Calculated properties

SevenNet-l3i5 (machine-learned potential) gives Sr4Ga6O12S (I-43m) a polycrystalline longitudinal sound velocity of 5.338 km s⁻¹, a S-wave velocity of the polycrystalline material of 2.435 km s⁻¹ and a Debye characteristic temperature from elastic data of 306.0 K.

PET-OMat-S (machine-learned potential) gives MgNbCu2 (Fm-3m) a polycrystalline longitudinal sound velocity of 5.225 km s⁻¹, a S-wave velocity of the polycrystalline material of 2.681 km s⁻¹ and a Debye characteristic temperature from elastic data of 362.1 K.

r²SCAN predicts that MnFe4Co2Pd (I4/mmm) has a polycrystalline longitudinal sound velocity of 5.604 km s⁻¹, a S-wave velocity of the polycrystalline material of 2.999 km s⁻¹ and a Debye characteristic temperature from elastic data of 431.0 K.

PET-OMat-S (machine-learned potential) gives NbRuCu4 (F-43m) a polycrystalline longitudinal sound velocity of 5.393 km s⁻¹, a S-wave velocity of the polycrystalline material of 2.722 km s⁻¹ and a Debye characteristic temperature from elastic data of 386.7 K.

GGA-PBEsol gives Ni3Fe (I4/mmm) (in the Ni3Sn lattice) a polycrystalline longitudinal sound velocity of 4.726 km s⁻¹, a S-wave velocity of the polycrystalline material of 2.780 km s⁻¹ and a Debye characteristic temperature from elastic data of 395.9 K. Experiment gives unstrained Ni3Fe (phase not stated) a Debye temperature of 400 K (calorimetric, approximate value, specific heat).

DFT-LDA predicts that HfCrIr6 (P4/mmm) has a polycrystalline longitudinal sound velocity of 5.512 km s⁻¹, a S-wave velocity of the polycrystalline material of 3.182 km s⁻¹ and a Debye characteristic temperature from elastic data of 435.9 K.

SevenNet-0 (machine-learned potential) predicts that γ-Mg2GeO4 has a polycrystalline longitudinal sound velocity of 8.085 km s⁻¹, a S-wave velocity of the polycrystalline material of 4.581 km s⁻¹ and a Debye characteristic temperature from elastic data of 694.9 K. In experiments on Mg2GeO4 (Fd-3m), the longitudinal speed of sound is 8.54 km/s (spinel, polycrystal) and the transverse speed of sound is 4.9 km/s (spinel, polycrystal).

EAM (force field) predicts that PdNi4Ag (F-43m) has a polycrystalline longitudinal sound velocity of 4.819 km s⁻¹, a S-wave velocity of the polycrystalline material of 2.470 km s⁻¹ and a Debye characteristic temperature from elastic data of 350.7 K.

MACE-MPA-0 (machine-learned potential) predicts that Ba2ZrPdO6 (Fm-3m) has a polycrystalline longitudinal sound velocity of 5.851 km s⁻¹, a S-wave velocity of the polycrystalline material of 3.215 km s⁻¹ and a Debye characteristic temperature from elastic data of 438.9 K.

PET-OMat-S (machine-learned potential) predicts that HfMnCoSn (F-43m) has a polycrystalline longitudinal sound velocity of 5.089 km s⁻¹, a S-wave velocity of the polycrystalline material of 2.870 km s⁻¹ and a Debye characteristic temperature from elastic data of 384.1 K.

SevenNet-0 (machine-learned potential) predicts that MnPtCoAl (F-43m) has a polycrystalline longitudinal sound velocity of 4.458 km s⁻¹, a S-wave velocity of the polycrystalline material of 1.317 km s⁻¹ and a Debye characteristic temperature from elastic data of 187.9 K.

GGA-PBEsol gives B20 RuGe (P2_13) a polycrystalline longitudinal sound velocity of 5.535 km s⁻¹, a S-wave velocity of the polycrystalline material of 2.917 km s⁻¹ and a Debye characteristic temperature from elastic data of 402.0 K.